Calculated properties

* Sn-alloyed polar Pca2₁ Hf0.5Zr0.5O2 with Sn on 6.25% of cation sites, clamped to the polar phase's (111) plane at -2% biaxial strain, in its own lowest orientation, one quasi-random Hf15Zr15Sn2O64 cell: r2SCAN+rVV10 mean atomic charge of Sn from Bader analysis 2.62 e, mean atomic charge of Hf from Bader analysis 2.73 e, mean atomic charge of Zr from Bader analysis 2.69 e, mean atomic charge of O from Bader analysis -1.35 e